{"compound": "Al2AsSb", "space_group": "P3m1", "method": "PET-OMAD-S (machine-learned potential)", "B0 [GPa]": 57}
{"compound": "SrCeO3", "space_group": "P3m1", "system": "(11-20) surface, 7.7 Å film", "method": "HSE06 hybrid DFT", "E_vac − E_CBM [eV]": 1.60}
{"compound": "hexagonal palladium silicide", "system": "(10-10)-oriented surface, slab thickness = 22.2 Å", "method": "DFT-LDA", "DOS near EF (about ±0.2 eV) [states/eV per atom]": 0.210}
{"compound": "SiO2", "space_group": "Pna21", "system": "(010) surface, 14.1 Å film", "method": "r2SCAN meta-GGA", "E_vac − E_CBM [eV]": 3.94, "lab value": "SiO2 (phase not stated): electron affinity = 0.9 eV"}